Simulation summary

Task: estimate the DFT-r2SCAN result for cubic CsNbN$_{2}$ in Fd-3m.
Answer: density 4.79 g/cm³, energy above competing phases 9 meV/atom and cohesive energy 5.17 eV/atom